formula & symmetry & functional & remark & energy of mixing from ZnSe and HgSe in the F-43m structure [meV/atom] \\
\hline
ZnHgSe2 & P-4m2 & HSE06 & doubtful: it includes the strain energy of another functional's geometry & 15.64 \\